ZrO2 glass, reaction Zr-O + HBr → Zr-Br + H-O of one molecule with one Zr-O bond, before exposure to the molecule, at a single typical 2.18 Å bond, target Zr 7-fold coordinated by O, leaving O 3-fold by Zr at 102° and 103° to the bond / r2SCAN+rVV10 (remark: a learned potential made the glass) / Bader effective charge of the Zr being attacked 2.66 e / net atomic charge of the leaving O from Bader analysis -1.29 e